Calculations on ordered SnSe0.5Te0.5 (space group P4/mmm) (under 1.5 GPa pressure) with DFT (LDA) yield a bulk elastic modulus of 60 GPa.